First-principles data

[HSE06 hybrid DFT] Y2AlGaO6 (P21/c): calculated band gap = 6.89 eV